First-principles data

MnPoO3 (Pnma) by r2SCAN meta-GGA -> E<sub>form</sub> -1.42 eV per atom